| crystal | case | functional | remark | result |
|---|---|---|---|---|
| monolayer WSSe (Se-W-S from bottom to top) on monolayer WSe2 with AbA BcB stacking | stacking written from the bottom layer up, anion sites capitalized, lattice mismatch fully accommodated by strain | rev-vdW-DF2 with spin-orbit coupling | not checked against measurements | valence band edge E_v(K) relative to the vacuum above the top surface -5.821 eV; share of the VBM partial charge density in layer 1 from the bottom 1 %; share of the VBM partial charge density in layer 2 from the bottom 99 %; E_CBM(0.55 Γ→K) − E_vac (top side) -4.683 eV; fraction of the CBM state localized on layer 1 from the bottom 75 %; fraction of the CBM state localized on layer 2 from the bottom 25 % |
| 2 QL α-In2Se3 film (AcBbA BcCaB from bottom to top, four-coordinate sides face to face) | P = 4 GPa along the layer normal, ABC notation starting at the bottom, uppercase for anion sites | rev-vdW-DF2 with spin-orbit coupling | not checked against measurements; a layer's own planes slip at some shifts, so it may keep its form only by symmetry | absolute Γ-point VBM position (referenced to the vacuum above) -6.530 eV; share of the VBM partial charge density in layer 1 from the bottom 1 %; share of the VBM partial charge density in layer 2 from the bottom 99 %; Γ-point CB edge position vs. top vacuum level -6.052 eV; fraction of the CBM state localized on layer 1 from the bottom 44 %; fraction of the CBM state localized on layer 2 from the bottom 56 % |